Ag<sub>2</sub>FBr (Amm2, #38) (at a pressure of 8 GPa) was studied in AM05, where its density of states within about 0.2 eV of the Fermi energy equals 0.047 states/eV per atom.
Within r2SCAN, Mn<sub>3</sub>InC (Pm-3m, #221) is found to have a net magnetization of 1.74 μ_B/atom.
Within PBEsol, BaHfIr<sub>6</sub>Si<sub>4</sub> (P6/mmm, #191) is found to have a cell volume per atom of 16.3 Å³ per atom.
hexagonal LiO (P6<sub>3</sub>/mmc, #194) (under uniaxial strain of +0.5% in the [11-20] direction) was studied in PBEsol, where its min. optical phonon freq. at Γ (imag. as negative) equals 133.1 cm^-1, its mean electronic dielectric constant ε<sub>∞</sub> equals 3.207 and its directionally averaged long-wavelength refractive index equals 1.791.
An ultrathin sheet of WTe<sub>2</sub> (-0.75% in-plane biaxial strain) was studied in LDA, where its directional harmonic mean hole mass ⟨1/m<sub>h</sub>*⟩⁻¹ equals 0.429 mₑ.
InNbC<sub>2</sub> (P6<sub>3</sub>mc, #186) was studied in r2SCAN, where its calculated direct gap E<sub>g</sub>,dir equals 1.155 eV.
Within LDA, Ta<sub>2</sub>O<sub>5</sub> (Pbam, #55) ((010) plane strained biaxially by -1.2%) is found to have an effective mass of electrons of 0.66 mₑ.
Within SevenNet-0 (machine-learned potential), LiBeAs (P4/nmm, #129) ((110) plane strained biaxially by +1.5%) is found to have an E<sub>strained</sub> − E<sub>unstrained</sub> of 0.516 meV per atom and an average in-plane stress (σ<sub>xx</sub> + σ<sub>yy</sub>)/2 (tensile > 0) of 0.354 GPa.
SnSi7C8 (R3m) (+6.75% shear strain between [11-20] and [1-100]) was studied in PBEsol, where its mean nearest-neighbor separation equals 1.889 Å, its minimum first-shell distance around Si equals 1.844 Å and its longest Si bond length in the first coordination shell equals 1.952 Å.
Within r2SCAN, NbP (I4<sub>1</sub>md, #109) (+1% (001) biaxial strain, out-of-plane dimension fixed) is found to have an E<sub>strained</sub> − E<sub>unstrained</sub> of 4.870 meV per atom and an average in-plane stress (σ<sub>xx</sub> + σ<sub>yy</sub>)/2 (tensile > 0) of 4.762 GPa.
Within PBE, RuPdGeSi (P4mm, #99) is found to have a density of states within about 0.2 eV of the Fermi energy of 0.375 states/eV per atom and a ⟨v<sub>F</sub>⟩ of 4.185 10⁵ m/s.
Within LDA, an ultrathin sheet of MgSn<sub>2</sub>O<sub>3</sub> (uniaxial strain of +2% parallel to the shortest primitive vector) is found to have an E<sub>strained</sub> − E<sub>unstrained</sub> of 3.416 meV per atom and a uniaxial stress (tension positive) of 1.644 N/m.
fluorite CdF2 (Fm-3m) (at 12 GPa) was studied in PBE, where its directional harmonic mean hole mass ⟨1/m<sub>h</sub>*⟩⁻¹ equals 2.817 mₑ.
Within PET-OMAD-S (machine-learned potential), spinel ZnAl<sub>2</sub>Se<sub>4</sub> is found to have a min. optical phonon freq. at Γ (imag. as negative) of 79.91 cm^-1.
Within PBEsol, WZ AlAs is found to have an elastic tensor component C<sub>33</sub> of 147.3 GPa, an elastic tensor component C<sub>44</sub> of 31.09 GPa, a Hill-averaged Poisson ratio of 0.275, a Vickers hardness (empirical model) of 5.768 GPa, a v<sub>L</sub> (polycrystal) of 5.775 km s⁻¹ and an isotropic aggregate V<sub>S</sub> of 3.215 km s⁻¹. Experimentally, AlAs (F-43m) has a longitudinal speed of sound of 5.7 km/s (approximate, derived from GaAs/AlAs superlattice line frequencies with elastic model, along growth axis, Raman folded acoustic phonons). Experimentally, AlAs (sphalerite, F-43m) has a microindentation hardness of 5 GPa (50 g load). Experimentally, AlAs (zincblende, F-43m) has a Poisson's ratio of 0.3.
Within RPBE, Zn<sub>2</sub>TeSe (P-4m2, #115) ((100) plane strained biaxially by -0.5%) is found to have an E<sub>strained</sub> − E<sub>unstrained</sub> of 0.240 meV per atom and an average in-plane stress (σ<sub>xx</sub> + σ<sub>yy</sub>)/2 (tensile > 0) of -0.408 GPa.
Within PET-OMat-S (machine-learned potential), Li2SnWO6 (R3) is found to have a bulk modulus of 129 GPa.
SnSiC<sub>2</sub> (R3m, #160) was studied in optB88-vdW, where its min. optical phonon freq. at Γ (imag. as negative) equals 170.8 cm^-1.
BaAl<sub>2</sub>ZrSe<sub>6</sub> (I-42m, #121) was studied in PBE, where its cell volume per atom equals 23.9 Å³ per atom.
Mg6WSeO12 (R-3) was studied in PBEsol, where its elastic tensor component C<sub>33</sub> equals 227.1 GPa, its elastic tensor component C<sub>44</sub> equals 81.88 GPa, its Hill-averaged Poisson ratio equals 0.273, its v<sub>L</sub> (polycrystal) equals 7.200 km s⁻¹, its isotropic aggregate V<sub>S</sub> equals 4.026 km s⁻¹ and its Debye temperature Θ<sub>D</sub> from the average sound velocity equals 608.7 K.
Within r2SCAN, TiGeO<sub>4</sub> (F-43m, #216) (at a pressure of 3 GPa) is found to have a cell volume per atom of 22.1 Å³ per atom.
Within PBE, Zr<sub>4</sub>RuPt<sub>3</sub>Si<sub>4</sub> (Pm, #6) (under uniaxial strain of +2% in the [010] direction) is found to have a longest Ru bond length in the first coordination shell of 2.483 Å and a mean ε<sub>trans</sub> of -0.613 %.
Within LDA, Ge<sub>2</sub>Si<sub>3</sub> (R3m, #160) ((0001) plane strained biaxially by +2%) (remark: doubtful) is found to have an effective mass of electrons of 0.32 mₑ.
TaSbO5 (Pm) (-0.8% biaxial strain in the (100) plane) was studied in LDA, where its cell volume per atom equals 13.4 Å³ per atom.
Within PBE, HfTi<sub>3</sub>S<sub>8</sub> (P-4m2, #115) (remark: doubtful: the gap is so narrow that the bands may be crossed or inverted) is found to have a calculated band gap of 0.12 eV.
Cu<sub>5</sub>Al<sub>3</sub> (P-6m2, #187) was studied in PBE, where its cell volume per atom equals 13.8 Å³ per atom.
Within LDA, Pb2TeS (P4/mmm) is found to have a min. optical phonon freq. at Γ (imag. as negative) of -76.15 cm^-1.
Within PBEsol, rutile (TiO<sub>2</sub>) ((001) plane strained biaxially by +1%) is found to have an E<sub>strained</sub> − E<sub>unstrained</sub> of 2.070 meV per atom and an average in-plane stress (σ<sub>xx</sub> + σ<sub>yy</sub>)/2 (tensile > 0) of 3.538 GPa.
InGaPAs (Pmm2, #25) was studied in PET-OMat-S (machine-learned potential), where its min. optical phonon freq. at Γ (imag. as negative) equals 68.68 cm^-1.
Ge<sub>3</sub>Si<sub>3</sub>N<sub>8</sub> (C2, #5) ((010) plane strained biaxially by +1.2%) was studied in PBE (remark: doubtful), where its directional harmonic mean hole mass ⟨1/m<sub>h</sub>*⟩⁻¹ equals 1.450 mₑ.
Within PBEsol, GaInB<sub>2</sub>N<sub>4</sub> (Cm, #8) is found to have a min. optical phonon freq. at Γ (imag. as negative) of 111.4 cm^-1, a mean electronic dielectric constant ε<sub>∞</sub> of 6.348 and a directionally averaged long-wavelength refractive index of 2.519.
Within PBEsol, Pt<sub>3</sub>NiGe<sub>2</sub>Si<sub>2</sub> (Pm, #6) (under uniaxial strain of -1.2% in the [001] direction) is found to have a cell volume per atom of 14.8 Å³ per atom.